| Compound | Space group | Theory | Net magnetic moment [μB per atom] |
|---|---|---|---|
| LiTa2S4 | P-3m1 | r2SCAN+rVV10 | 0.00 |